Calculated properties

Within DFT-r2SCAN, VCr2AlC2 (space group P63/mmc) is found to have a shear modulus of 121 GPa and a Young's modulus of 292 GPa.

Within DFT-r2SCAN, ZrFe5Ge (space group Pnma) is found to have a density of 7.68 g/cm³, an energy above competing phases of 196 meV/atom, a cohesive energy of 4.77 eV/atom and a states at Fermi level of 0.54 per eV per atom.

Within DFT-r2SCAN, CoRu5 (space group P-6m2) is found to have a volume of 13.1 Å³/atom.

Within r²SCAN+DMFT at 600 K with a fixed double counting, MnAu4 (space group I4/m) (double counting: fixed, bands: r2scan, kelvin: 600) is found to have a magnetic ions' share of the states at the poorer edge of the gap by DMFT, taken as 0 if there is no gap or a wide band sets it of 0.00 % and a mean lasting moment of the Mn atoms by DMFT of 3.90 μB.

FePd2Au (space group P4/mmm) was studied in DFT-r2SCAN, where its shear modulus equals 66 GPa and its Young's modulus equals 176 GPa.

Within DFT-r2SCAN, Ca4Nd4Cu3Al2O16 (space group I4/mmm) is found to have a shear modulus of 89 GPa and a Young's modulus of 224 GPa.

fluorite-type AuGa2 (100) was studied in DFT-r2SCAN, where its surface energy equals 0.86 J/m2.

Within DFT-r2SCAN, PtBe2B2 (space group Pmmn) is found to have a formation energy of -0.06 eV/atom.

Sc2GeTe (space group R-3m) was studied in DFT-r2SCAN, where its shear modulus equals 45 GPa and its Young's modulus equals 113 GPa.

Within DFT-r2SCAN, Ca2MgS3 (10-1) (space group C2/m) is found to have a surface energy of 0.48 J/m2.

Within r²SCAN+DMFT at 600 K with a fixed double counting, paramagnetic, Ti4MnC5 (space group I4/m) (double counting: fixed, bands: r2scan, kelvin: 600) is found to have a paramagnet's gap by DMFT of 0.0 eV, a lasting local moment by DMFT of 1.84 μB and an instantaneous local moment by DMFT of 2.48 μB.

NiAlTaO6 (space group Pbcn) was studied in r²SCAN+U, where its density equals 6.66 g/cm³ and its energy above competing phases equals 87 meV/atom.

Mg5Be7As8 (space group Pm) was studied in r²SCAN+rVV10, where its density equals 3.96 g/cm³ and its cohesive energy equals 3.50 eV/atom.

FeAlSb (space group P4/nmm) was studied in r²SCAN+rVV10, where its formation energy equals -0.09 eV/atom.

Within DFT-r2SCAN, KYGe (space group Pnma) is found to have a density of 3.67 g/cm³, an energy above competing phases of 173 meV/atom and a cohesive energy of 3.43 eV/atom.

FeOsO4 (space group P2/c) was studied in r²SCAN+U, where its volume equals 10.5 Å³/atom.

Within DFT-HSE06, LiInGe2P4 (space group I-4) is found to have a magnetic moment of 0.00 μB/atom.

Within DFT-r2SCAN, ScTa3N6 (space group Ibca) is found to have a calculated least direct gap of 1.46 eV.

Fe6Si2B (space group P-62m) was studied in DFT-r2SCAN, where its shear modulus equals 105 GPa and its Young's modulus equals 269 GPa.

Within PBEsol+DMFT at 600 K with a fixed double counting, paramagnetic, ZrNb2C2 (space group Immm) is found to have a paramagnet's gap by DMFT of 0.0 eV, a mass enhancement by DMFT of 1.06, an electronic heat capacity coefficient γ by DMFT, per formula unit of 3.8 mJ/(mol K²), a largest instantaneous local moment along one axis by DMFT of 1.67 μB and a paramagnet's largest lasting local moment along one axis by DMFT of 0.03 μB.

Within DFT-r2SCAN, SrHfSnS5 (space group Pbam) is found to have a formation energy of -1.46 eV/atom.

Mg2Al2Se5 (space group P-3m1) was studied in r²SCAN+rVV10, where its shear modulus equals 22 GPa and its Young's modulus equals 57 GPa.

Sr2VO4F (space group Pbcm) was studied in DFT-r2SCAN, where its formation energy equals -3.28 eV/atom.

Within DFT-r2SCAN, ordered TiFeCoSn0.5Ge0.5 (space group P4mm) is found to have a magnetic moment of 0.00 μB/atom.